smooth, clean B20-CoSi(110) surface, Si-terminated, (Si) subsurface layer 0.39 Å below the top layer as cut, p(1×1) cell; LAK + Boltzmann transport (remark: the same calculation in r2SCAN missed its lab check on pure metals; leaves out conduction by topological surface states); diffuseness 1 - p of electron scattering (share of drift momentum lost, 0 if specular): 0.133; added resistivity times thickness per surface of a thick film (averaged over current directions): 32.22 μΩ cm nm; added resistivity times thickness per surface of a thick film (current along [001]): 38.11 μΩ cm nm; added resistivity times thickness per surface of a thick film (current along [1-10]): 26.12 μΩ cm nm; diffuseness 1 - p of electron scattering (share of drift momentum lost, 0 if specular) (before relaxation): 0.119; added resistivity times thickness per surface of a thick film (if it were fully diffuse): 241.97 μΩ cm nm
fcc Rh(111) under a graphene monolayer, surface cell area 100 Å²; PBEsol + Boltzmann transport (remark: the same calculation in r2SCAN missed its lab check); diffuseness 1 - p of electron scattering (share of drift momentum lost, 0 if specular): 0.633; added resistivity times thickness per surface of a thick film: 3.31 μΩ cm nm
N/bcc-Mo(211) (8.2 atoms nm⁻², randomly deposited, then annealed), mean value from 2 model surfaces, 146 Å² per periodic surface cell; PBEsol + Boltzmann transport (remark: the same calculation in r2SCAN missed its lab check); diffuseness 1 - p of electron scattering (share of drift momentum lost, 0 if specular): 0.778; added resistivity times thickness per surface of a thick film (averaged over current directions): 8.67 μΩ cm nm; added resistivity times thickness per surface of a thick film (current along [1-1-1]): 7.75 μΩ cm nm; added resistivity times thickness per surface of a thick film (current along [01-1]): 9.58 μΩ cm nm
(10-10) surface of hexagonal close-packed ruthenium with one adsorbed fluorine atom per surface cell, termination with d₁₂ = 0.78 Å as cut, surface area per cell 92 Å²; LAK + Boltzmann transport (remark: the same calculation in r2SCAN missed its lab check); diffuseness 1 - p of electron scattering (share of drift momentum lost, 0 if specular): 0.605; added resistivity times thickness per surface of a thick film (averaged over current directions): 4.09 μΩ cm nm; added resistivity times thickness per surface of a thick film (current along [1-210]): 4.96 μΩ cm nm; added resistivity times thickness per surface of a thick film (current along [0001]): 3.22 μΩ cm nm; diffuse-scattering cross-section per defect: 13.7 Å²; rise in resistivity times thickness over the clean surface's, scaled to one defect per nm²: 0.93 μΩ cm nm
(110) facet of Os$_2$Al$_3$-type Ru$_2$Al$_3$ after random addition of 0.5 ML of native atoms at crystal lattice positions, mean value from 2 model surfaces, 155 Å² per periodic surface cell; LAK + Boltzmann transport (remark: the same calculation in r2SCAN missed its lab check on pure metals); diffuseness 1 - p of electron scattering (share of drift momentum lost, 0 if specular): 0.824; added resistivity times thickness per surface of a thick film (averaged over current directions): 42.27 μΩ cm nm; added resistivity times thickness per surface of a thick film (current along [1-10]): 26.58 μΩ cm nm; added resistivity times thickness per surface of a thick film (current along [001]): 57.96 μΩ cm nm
Al-terminated C2/m-CuAl(001) surface, atomically flat and clean, cut with its top layer 0.22 Å above the next (Al) layer, termination variant 1, 146 Å² surface cell, cell with β = 125°; r2SCAN + Boltzmann transport (remark: this method missed its lab check on pure metals; the bare face reconstructs in this cell); diffuseness 1 - p of electron scattering (share of drift momentum lost, 0 if specular): 0.568; added resistivity times thickness per surface of a thick film (averaged over current directions): 13.32 μΩ cm nm; added resistivity times thickness per surface of a thick film (current along [010]): 9.40 μΩ cm nm; added resistivity times thickness per surface of a thick film (current along [100]): 17.23 μΩ cm nm; diffuseness 1 - p of electron scattering (share of drift momentum lost, 0 if specular) (before relaxation): 0.446; added resistivity times thickness per surface of a thick film (if it were fully diffuse): 23.45 μΩ cm nm
D513 Ni2Al3(11-20) with 8.1 O atoms per nm², deposited at random and annealed, mean value from 2 model surfaces, 135 Å² per periodic surface cell; LAK + Boltzmann transport (remark: the same calculation in r2SCAN missed its lab check on pure metals); diffuseness 1 - p of electron scattering (share of drift momentum lost, 0 if specular): 0.818; added resistivity times thickness per surface of a thick film (averaged over current directions): 25.84 μΩ cm nm; added resistivity times thickness per surface of a thick film (current along [0001]): 31.15 μΩ cm nm; added resistivity times thickness per surface of a thick film (current along [1-100]): 20.52 μΩ cm nm
Mo/Si-terminated A15 Mo3Si(100) under a thin melt-quenched SiO2 layer, layer of 38 atoms per nm², mean of 2 samples, 95 Å² surface cell; PBEsol + Boltzmann transport (remark: the same calculation in r2SCAN missed its lab check on pure metals; a learned potential made the layer); diffuseness 1 - p of electron scattering (share of drift momentum lost, 0 if specular): 0.541; added resistivity times thickness per surface of a thick film (averaged over current directions): 10.74 μΩ cm nm; added resistivity times thickness per surface of a thick film (current along the less resistive of two perpendicular surface axes): 10.40 μΩ cm nm; added resistivity times thickness per surface of a thick film (current along the more resistive of two perpendicular surface axes): 11.07 μΩ cm nm
L12 Al3Li(111) with 8.1 O atoms per nm², deposited at random and annealed, mean value from 2 model surfaces, 111 Å² per periodic surface cell; r2SCAN + Boltzmann transport (remark: this method missed its lab check on pure metals); diffuseness 1 - p of electron scattering (share of drift momentum lost, 0 if specular): 0.879; added resistivity times thickness per surface of a thick film: 12.72 μΩ cm nm
Al-terminated θ-CuAl2(110) under a thin melt-quenched Al2O3 layer, layer of 49 atoms per nm², mean of 2 samples, cut with its top layer 1.35 Å above the next (Al) layer, termination variant 1, 163 Å² surface cell; r2SCAN + Boltzmann transport (remark: this method missed its lab check on pure metals; a learned potential made the layer); diffuseness 1 - p of electron scattering (share of drift momentum lost, 0 if specular): 0.777; added resistivity times thickness per surface of a thick film (averaged over current directions): 10.17 μΩ cm nm; added resistivity times thickness per surface of a thick film (current along [001]): 9.26 μΩ cm nm; added resistivity times thickness per surface of a thick film (current along [1-10]): 11.09 μΩ cm nm
TiN-capped fcc Ir(111) with a thin, melt-quenched cap, 45 atoms/nm² layer, averaged over 2 samples, 102 Å² surface cell; PBEsol + spin-orbit coupling + Boltzmann transport (remark: the same calculation in r2SCAN missed its lab check; a learned potential made the layer; so thin a layer can crystallize, which makes the result depend on the cell); diffuseness 1 - p of electron scattering (share of drift momentum lost, 0 if specular): 0.697; added resistivity times thickness per surface of a thick film: 4.35 μΩ cm nm
hcp Ru(10-10) roughened by 0.5 monolayer of its own atoms on random lattice sites and then under a thin melt-quenched RuO2 layer, layer areal density 42 atoms nm⁻², mean over 2 realizations, cleaved with the outermost plane 0.78 Å above the second, in-plane cell area 92 Å²; PBEsol + Boltzmann transport (remark: the same calculation in r2SCAN missed its lab check; a learned potential made the layer); diffuseness 1 - p of electron scattering (share of drift momentum lost, 0 if specular): 0.821; added resistivity times thickness per surface of a thick film (averaged over current directions): 5.57 μΩ cm nm; added resistivity times thickness per surface of a thick film (current along [1-210]): 7.64 μΩ cm nm; added resistivity times thickness per surface of a thick film (current along [0001]): 3.50 μΩ cm nm